Calculated properties

DFT-HSE06 gives a single silicon vacancy near the boundary between SiO2 and (110) Si0.75Ge0.25 epitaxially strained to Si (4.5 Å into the Si0.75Ge0.25 from interface 2, at a site bonded to 1 Ge + 3 Si, Fermi level at the VBM of Si0.75Ge0.25, against Si) (remark: one site in one model; a nearby site is lower; a lower state of another sort isn't counted; not checked against measurements) a formation energy, charge state -2 of 4.82 eV. LAK on r2SCAN geometries gives an O atom (bonded to 2 In and 1 Ga; 3.34 Å from the defect) at interstitial H (charge -1; as a hydroxyl; nearest metals Ga at 2.4 Å, Zn at 2.6 Å, In at 2.6 Å, Ga at 3.0 Å and Ga at 3.1 Å) in a-InGaZnO4 at a low density of 4.75 g/cm³ (remark: such values missed their lab check; a learned potential made the glass; metals trap two of the electrons, and in HSE06 such forms are almost never as stable as charge +1; includes a lasting rearrangement of the glass) a ¹⁷O quadrupole coupling constant (C_Q) of 5.36 MHz.